First-principles data

* Ba1 O6 Sr2 Te1 in P21/c, No. 14, temperature: 300: Boltzmann equation in PET-MAD, on a structure that the potential relaxed and DFT didn't ratio of coherences' conductivity κ_C to total lattice thermal conductivity at 300 K (Boltzmann equation, machine-learned force field) 36 %, τ_4ph⁻¹/τ_tot⁻¹ for heat-carrying phonons at T = 300 K (machine-learned potential, Boltzmann equation) 12 %, mean free path above which phonons carry half of the heat at 300 K (Boltzmann transport, machine-learned potential) 5.3 nm
* As2 Be1 Ca2 in Ibam, No. 72, temperature: 300: Boltzmann equation in PET-MAD, on a structure that the potential relaxed and DFT didn't ratio of coherences' conductivity κ_C to total lattice thermal conductivity at 300 K (Boltzmann equation, machine-learned force field) 4 %, τ_4ph⁻¹/τ_tot⁻¹ for heat-carrying phonons at T = 300 K (machine-learned potential, Boltzmann equation) 10 %, mean free path above which phonons carry half of the heat at 300 K (Boltzmann transport, machine-learned potential) 19.3 nm
* S3 Sb1 Sc1 in Pnma, No. 62, temperature: 300: Boltzmann equation in PET-MAD, on a structure that the potential relaxed and DFT didn't ratio of coherences' conductivity κ_C to total lattice thermal conductivity at 300 K (Boltzmann equation, machine-learned force field) 17 %, τ_4ph⁻¹/τ_tot⁻¹ for heat-carrying phonons at T = 300 K (machine-learned potential, Boltzmann equation) 6 %, mean free path above which phonons carry half of the heat at 300 K (Boltzmann transport, machine-learned potential) 4.6 nm
* AlHfF7 in Cmme, temperature: 300: Boltzmann equation in PET-MAD, on a structure that the potential relaxed and DFT didn't ratio of coherences' conductivity κ_C to total lattice thermal conductivity at 300 K (Boltzmann equation, machine-learned force field) 9 %, τ_4ph⁻¹/τ_tot⁻¹ for heat-carrying phonons at T = 300 K (machine-learned potential, Boltzmann equation) 9 %, mean free path above which phonons carry half of the heat at 300 K (Boltzmann transport, machine-learned potential) 16.6 nm
* Hg2 Mg1 O6 Te1 in R-3, No. 148, temperature: 300: Boltzmann equation in PET-MAD, on a structure that the potential relaxed and DFT didn't ratio of coherences' conductivity κ_C to total lattice thermal conductivity at 300 K (Boltzmann equation, machine-learned force field) 7 %, τ_4ph⁻¹/τ_tot⁻¹ for heat-carrying phonons at T = 300 K (machine-learned potential, Boltzmann equation) 17 %, mean free path above which phonons carry half of the heat at 300 K (Boltzmann transport, machine-learned potential) 36.1 nm
* HgIn2S4 in Fd-3m, temperature: 300: Boltzmann equation in PET-MAD, on a structure that the potential relaxed and DFT didn't ratio of coherences' conductivity κ_C to total lattice thermal conductivity at 300 K (Boltzmann equation, machine-learned force field) 22 %, τ_4ph⁻¹/τ_tot⁻¹ for heat-carrying phonons at T = 300 K (machine-learned potential, Boltzmann equation) 9 %, mean free path above which phonons carry half of the heat at 300 K (Boltzmann transport, machine-learned potential) 4.2 nm
* Ag1 La3 Si1 Te7 in P63, No. 173, temperature: 300: Boltzmann equation in PET-MAD, on a structure that the potential relaxed and DFT didn't ratio of coherences' conductivity κ_C to total lattice thermal conductivity at 300 K (Boltzmann equation, machine-learned force field) 13 %, τ_4ph⁻¹/τ_tot⁻¹ for heat-carrying phonons at T = 300 K (machine-learned potential, Boltzmann equation) 5 %, mean free path above which phonons carry half of the heat at 300 K (Boltzmann transport, machine-learned potential) 30.6 nm
* CdSc2S4 thiospinel, temperature: 300, grain: 50: Boltzmann equation in PET-MAD, on a structure that the potential relaxed and DFT didn't ratio of coherences' conductivity κ_C to total lattice thermal conductivity at 300 K (Boltzmann equation, machine-learned force field) 4 %, τ_4ph⁻¹/τ_tot⁻¹ for heat-carrying phonons at T = 300 K (machine-learned potential, Boltzmann equation) 5 %, mean free path above which phonons carry half of the heat at 300 K (Boltzmann transport, machine-learned potential) 91.0 nm, κ_l,avg (grain size 50 nm, 300 K, MLIP-BTE) 3.08 W m-1 K-1
* Au1 Cs3 Sn4 in Pmmn, No. 59, temperature: 300: Boltzmann equation in PET-MAD, on a structure that the potential relaxed and DFT didn't ratio of coherences' conductivity κ_C to total lattice thermal conductivity at 300 K (Boltzmann equation, machine-learned force field) 16 %, τ_4ph⁻¹/τ_tot⁻¹ for heat-carrying phonons at T = 300 K (machine-learned potential, Boltzmann equation) 16 %, mean free path above which phonons carry half of the heat at 300 K (Boltzmann transport, machine-learned potential) 11.8 nm
* Ru1 Te1 Zr1 in F-43m, No. 216, temperature: 300: Boltzmann equation in PET-OMat, on a structure that the potential relaxed and DFT didn't ratio of coherences' conductivity κ_C to total lattice thermal conductivity at 300 K (Boltzmann equation, machine-learned force field) 0.0 %, τ_4ph⁻¹/τ_tot⁻¹ for heat-carrying phonons at T = 300 K (machine-learned potential, Boltzmann equation) 5 %, mean free path above which phonons carry half of the heat at 300 K (Boltzmann transport, machine-learned potential) 48.3 nm
* Ca5 I12 Na2 in P-1, No. 2, temperature: 300: Boltzmann equation in PET-MAD, on a structure that the potential relaxed and DFT didn't ratio of coherences' conductivity κ_C to total lattice thermal conductivity at 300 K (Boltzmann equation, machine-learned force field) 27 %, τ_4ph⁻¹/τ_tot⁻¹ for heat-carrying phonons at T = 300 K (machine-learned potential, Boltzmann equation) 18 %, mean free path above which phonons carry half of the heat at 300 K (Boltzmann transport, machine-learned potential) 9.6 nm
* Co1 Na2 O4 Rh1 in R-3m, No. 166, temperature: 300, grain: 20: Boltzmann equation in PET-MAD, on a structure that the potential relaxed and DFT didn't ratio of coherences' conductivity κ_C to total lattice thermal conductivity at 300 K (Boltzmann equation, machine-learned force field) 1 %, τ_4ph⁻¹/τ_tot⁻¹ for heat-carrying phonons at T = 300 K (machine-learned potential, Boltzmann equation) 9 %, mean free path above which phonons carry half of the heat at 300 K (Boltzmann transport, machine-learned potential) 48.3 nm, κ_l,avg (grain size 20 nm, 300 K, MLIP-BTE) 10.3 W m-1 K-1
* Ba2HfTiO6 in Fm-3m, temperature: 300: Boltzmann equation in PET-MAD, on a structure that the potential relaxed and DFT didn't ratio of coherences' conductivity κ_C to total lattice thermal conductivity at 300 K (Boltzmann equation, machine-learned force field) 8 %, τ_4ph⁻¹/τ_tot⁻¹ for heat-carrying phonons at T = 300 K (machine-learned potential, Boltzmann equation) 13 %, mean free path above which phonons carry half of the heat at 300 K (Boltzmann transport, machine-learned potential) 9.2 nm
* C2 Mg1 O6 Pb1 in R-3, No. 148, temperature: 300: Boltzmann equation in PET-OMat, on a structure that the potential relaxed and DFT didn't ratio of coherences' conductivity κ_C to total lattice thermal conductivity at 300 K (Boltzmann equation, machine-learned force field) 19 %, τ_4ph⁻¹/τ_tot⁻¹ for heat-carrying phonons at T = 300 K (machine-learned potential, Boltzmann equation) 20 %, mean free path above which phonons carry half of the heat at 300 K (Boltzmann transport, machine-learned potential) 8.5 nm
* Pb2Pt3O8 in R-3m, temperature: 300: Boltzmann equation in PET-MAD, on a structure that the potential relaxed and DFT didn't ratio of coherences' conductivity κ_C to total lattice thermal conductivity at 300 K (Boltzmann equation, machine-learned force field) 4 %, τ_4ph⁻¹/τ_tot⁻¹ for heat-carrying phonons at T = 300 K (machine-learned potential, Boltzmann equation) 4 %, mean free path above which phonons carry half of the heat at 300 K (Boltzmann transport, machine-learned potential) 20.4 nm
* Na2SiAs2 in Ibam, temperature: 300: Boltzmann equation in PET-OMAD, on a structure that the potential relaxed and DFT didn't ratio of coherences' conductivity κ_C to total lattice thermal conductivity at 300 K (Boltzmann equation, machine-learned force field) 16 %, τ_4ph⁻¹/τ_tot⁻¹ for heat-carrying phonons at T = 300 K (machine-learned potential, Boltzmann equation) 21 %, mean free path above which phonons carry half of the heat at 300 K (Boltzmann transport, machine-learned potential) 9.9 nm
* Au1 Cu5 S8 V2 in P-42m, No. 111, temperature: 300: Boltzmann equation in PET-OMat, on a structure that the potential relaxed and DFT didn't ratio of coherences' conductivity κ_C to total lattice thermal conductivity at 300 K (Boltzmann equation, machine-learned force field) 5 %, τ_4ph⁻¹/τ_tot⁻¹ for heat-carrying phonons at T = 300 K (machine-learned potential, Boltzmann equation) 20 %, mean free path above which phonons carry half of the heat at 300 K (Boltzmann transport, machine-learned potential) 39.7 nm
* As2 Ba1 Cd2 in P-3m1, No. 164, temperature: 300: Boltzmann equation in PET-MAD, on a structure that the potential relaxed and DFT didn't ratio of coherences' conductivity κ_C to total lattice thermal conductivity at 300 K (Boltzmann equation, machine-learned force field) 3 %, τ_4ph⁻¹/τ_tot⁻¹ for heat-carrying phonons at T = 300 K (machine-learned potential, Boltzmann equation) 9 %, mean free path above which phonons carry half of the heat at 300 K (Boltzmann transport, machine-learned potential) 40.8 nm
* Cd1 K2 O2 in Pbcn, No. 60, temperature: 300: Boltzmann equation in PET-MAD, on a structure that the potential relaxed and DFT didn't ratio of coherences' conductivity κ_C to total lattice thermal conductivity at 300 K (Boltzmann equation, machine-learned force field) 16 %, τ_4ph⁻¹/τ_tot⁻¹ for heat-carrying phonons at T = 300 K (machine-learned potential, Boltzmann equation) 9 %, mean free path above which phonons carry half of the heat at 300 K (Boltzmann transport, machine-learned potential) 16.0 nm
* Na1 O2 Sc1 in R-3m, No. 166, temperature: 300, grain: 20: Boltzmann equation in PET-MAD, on a structure that the potential relaxed and DFT didn't ratio of coherences' conductivity κ_C to total lattice thermal conductivity at 300 K (Boltzmann equation, machine-learned force field) 2 %, τ_4ph⁻¹/τ_tot⁻¹ for heat-carrying phonons at T = 300 K (machine-learned potential, Boltzmann equation) 11 %, mean free path above which phonons carry half of the heat at 300 K (Boltzmann transport, machine-learned potential) 13.5 nm, κ_l,avg (grain size 20 nm, 300 K, MLIP-BTE) 6.38 W m-1 K-1
* K2SnTe5 in I4/mcm, temperature: 300: Boltzmann equation in PET-MAD, on a structure that the potential relaxed and DFT didn't ratio of coherences' conductivity κ_C to total lattice thermal conductivity at 300 K (Boltzmann equation, machine-learned force field) 19 %, τ_4ph⁻¹/τ_tot⁻¹ for heat-carrying phonons at T = 300 K (machine-learned potential, Boltzmann equation) 12 %, mean free path above which phonons carry half of the heat at 300 K (Boltzmann transport, machine-learned potential) 10.3 nm
* ordered Cs0.5KLi1.5Sb in R-3m, No. 166, temperature: 300: Boltzmann equation in PET-MAD, on a structure that the potential relaxed and DFT didn't ratio of coherences' conductivity κ_C to total lattice thermal conductivity at 300 K (Boltzmann equation, machine-learned force field) 12 %, τ_4ph⁻¹/τ_tot⁻¹ for heat-carrying phonons at T = 300 K (machine-learned potential, Boltzmann equation) 11 %, mean free path above which phonons carry half of the heat at 300 K (Boltzmann transport, machine-learned potential) 3.2 nm
* Mg2NF in I41/amd, temperature: 300: Boltzmann equation in PET-MAD, on a structure that the potential relaxed and DFT didn't ratio of coherences' conductivity κ_C to total lattice thermal conductivity at 300 K (Boltzmann equation, machine-learned force field) 3 %, τ_4ph⁻¹/τ_tot⁻¹ for heat-carrying phonons at T = 300 K (machine-learned potential, Boltzmann equation) 11 %, mean free path above which phonons carry half of the heat at 300 K (Boltzmann transport, machine-learned potential) 70.3 nm
* SrIBr (strontium bromide iodide) in Pnma, No. 62, temperature: 300: Boltzmann equation in PET-MAD, on a structure that the potential relaxed and DFT didn't ratio of coherences' conductivity κ_C to total lattice thermal conductivity at 300 K (Boltzmann equation, machine-learned force field) 21 %, τ_4ph⁻¹/τ_tot⁻¹ for heat-carrying phonons at T = 300 K (machine-learned potential, Boltzmann equation) 11 %, mean free path above which phonons carry half of the heat at 300 K (Boltzmann transport, machine-learned potential) 5.3 nm
* In2 Se5 in I4/m, No. 87, temperature: 300: Boltzmann equation in PET-MAD, on a structure that the potential relaxed and DFT didn't ratio of coherences' conductivity κ_C to total lattice thermal conductivity at 300 K (Boltzmann equation, machine-learned force field) 6 %, τ_4ph⁻¹/τ_tot⁻¹ for heat-carrying phonons at T = 300 K (machine-learned potential, Boltzmann equation) 15 %, mean free path above which phonons carry half of the heat at 300 K (Boltzmann transport, machine-learned potential) 31.5 nm
* Nd3 O7 Ta1 in C2221, No. 20, temperature: 300: Boltzmann equation in PET-OMat, on a structure that the potential relaxed and DFT didn't ratio of coherences' conductivity κ_C to total lattice thermal conductivity at 300 K (Boltzmann equation, machine-learned force field) 17 %, τ_4ph⁻¹/τ_tot⁻¹ for heat-carrying phonons at T = 300 K (machine-learned potential, Boltzmann equation) 5 %, mean free path above which phonons carry half of the heat at 300 K (Boltzmann transport, machine-learned potential) 34.1 nm
* Hf2N2Se in P-3m1, temperature: 300: Boltzmann equation in PET-MAD, on a structure that the potential relaxed and DFT didn't ratio of coherences' conductivity κ_C to total lattice thermal conductivity at 300 K (Boltzmann equation, machine-learned force field) 1 %, τ_4ph⁻¹/τ_tot⁻¹ for heat-carrying phonons at T = 300 K (machine-learned potential, Boltzmann equation) 12 %, mean free path above which phonons carry half of the heat at 300 K (Boltzmann transport, machine-learned potential) 20.5 nm
* Cd1 K4 Sb2 in R-3m, No. 166, temperature: 300: Boltzmann equation in PET-MAD, on a structure that the potential relaxed and DFT didn't ratio of coherences' conductivity κ_C to total lattice thermal conductivity at 300 K (Boltzmann equation, machine-learned force field) 8 %, τ_4ph⁻¹/τ_tot⁻¹ for heat-carrying phonons at T = 300 K (machine-learned potential, Boltzmann equation) 12 %, mean free path above which phonons carry half of the heat at 300 K (Boltzmann transport, machine-learned potential) 16.6 nm
* Cu1 O3 Rh1 Zn1 in P3m1, No. 156, temperature: 300: Boltzmann equation in PET-MAD, on a structure that the potential relaxed and DFT didn't ratio of coherences' conductivity κ_C to total lattice thermal conductivity at 300 K (Boltzmann equation, machine-learned force field) 0.0 %, τ_4ph⁻¹/τ_tot⁻¹ for heat-carrying phonons at T = 300 K (machine-learned potential, Boltzmann equation) 13 %, mean free path above which phonons carry half of the heat at 300 K (Boltzmann transport, machine-learned potential) 66.2 nm
* Pt1 S1 Si1 in Pca21, No. 29, temperature: 300: Boltzmann equation in PET-MAD, on a structure that the potential relaxed and DFT didn't ratio of coherences' conductivity κ_C to total lattice thermal conductivity at 300 K (Boltzmann equation, machine-learned force field) 0.0 %, τ_4ph⁻¹/τ_tot⁻¹ for heat-carrying phonons at T = 300 K (machine-learned potential, Boltzmann equation) 4 %, mean free path above which phonons carry half of the heat at 300 K (Boltzmann transport, machine-learned potential) 184.6 nm
* Ag3 K1 O2 in Ima2, No. 46, temperature: 300: Boltzmann equation in PET-MAD, on a structure that the potential relaxed and DFT didn't ratio of coherences' conductivity κ_C to total lattice thermal conductivity at 300 K (Boltzmann equation, machine-learned force field) 14 %, τ_4ph⁻¹/τ_tot⁻¹ for heat-carrying phonons at T = 300 K (machine-learned potential, Boltzmann equation) 21 %, mean free path above which phonons carry half of the heat at 300 K (Boltzmann transport, machine-learned potential) 6.1 nm
* Cu2 Rb2 Te4 Zr1 in P42/mcm, No. 132, temperature: 300: Boltzmann equation in PET-MAD, on a structure that the potential relaxed and DFT didn't ratio of coherences' conductivity κ_C to total lattice thermal conductivity at 300 K (Boltzmann equation, machine-learned force field) 9 %, τ_4ph⁻¹/τ_tot⁻¹ for heat-carrying phonons at T = 300 K (machine-learned potential, Boltzmann equation) 15 %, mean free path above which phonons carry half of the heat at 300 K (Boltzmann transport, machine-learned potential) 21.6 nm